compound  symmetry  case  method  calculated VBM–CBM gap [eV]  observed
rutile SnO2  P42/mnm  +1.5% biaxial (100) strain at constant perpendicular cell length  GW (G₀W₀@PBEsol)  2.06  unstrained SnO2 (rutile, P42/mnm): band gap 3.7 eV (0 K)
In3AlN4  Cm  -  SCAN0  1.88  -
InAlBi2  R3m  in the unit cell of InAlSb2  PBEsol  0.00  -
Sc2InN3  P-3m1  -3.6% biaxial strain in the (0001) plane  PBE0  2.52  -
full-Heusler Co2FeAl  -  -3% biaxial (001) strain at constant perpendicular cell length  HSE06  0.00  -
WS2  R-3m  -  HSE06  0.00  WS2 (P63/mmc): band gap 1.35 eV (indirect, bulk)
InAlN2  R-3m  ε_biax = +2.4% in the (0001) plane  MN15-L  1.99  Al0.5In0.5N (alloy, wurtzite, P63mc): optical gap 2.56 eV (film, sputtered on sapphire, degenerate n-type 10^20-10^21 cm-3, Burstein-Moss shifted)
WCu4  I4/mmm  -  HSE06  0.00  -
SrMgNiGa  R3m  -  HSE06  0.00  -
ZrHfMo  I4mm  on the lattice of ZrNbMo  r²SCAN  0.00  -
TiPt2  I4/mmm  -  PBEsol+DMFT  0.00  -
antiperovskite Sc3InN  Pm-3m  -1.2% uniaxial deformation along [110]  HSE06  0.00  -
Na3LiSr2O4  Cm  ε_biax = +2% in the (100) plane  HSE06  4.36  -
Fr2LuAgI3Br3  Fmm2  -  HSE06  3.48  -
SrCaSn  Pnma  -  PBEsol  0.25  -
Mn2SnO4  Cmmm  -  HSE06  2.82  -
CaFeO2  P4/mmm  -  optB88-vdW+U  0.00  -
Mg3SSe2  Immm  at a pressure of 10 GPa  HSE06  3.12  -
IrRhAl2  Fm-3m  -  HISS  0.00  -
A15 Mo3Si  -  -  HSE12s+SOC  0.00  band gap 0 eV (a metal, no gap)
CoNi3  R-3m  -  OFR2  0.00  -
KLi2VO4  I-42m  at a pressure of 2.5 GPa  GLLB-SC  5.86  -
RhAg4  I4/m  -1.2% uniaxial deformation along [001]  BLYP  0.00  -
Pb3S2I2  C2/m  -  HISS  2.27  -